First-principles data

HSE06 ΔSCF run on SiO2 on Si(001), Si atom (bonded to 4 Si at 2.35 to 2.37 Å; 2.0 Å into the Si from the interface) in a stack (remark: atoms' shifts narrowly missed their lab check; one small model of the interface; the frozen core made Si's shifts 12% too large in test molecules) finished: ΔBE(Si 2p) vs. the mean in the Si interior = -0.01 eV
PBEsol ΔSCF on r2SCAN geometries run on c-silicon, H–Sn complex (Hᵢ–Sn_Si), charge -1, atom: Si with 1 H at 1.62 Å, 3 Si at 2.34 Å and 1 Sn at 2.70 Å, 1.6 Å from the defect (remark: such values missed their lab check; one k-point can split like atoms by about 0.3 eV; the frozen core may make Si's shifts 10 to 20% too large; it gave Si-H's shift the wrong sign) finished: ΔBE(Si 2p) vs. defect-free bulk = -0.48 eV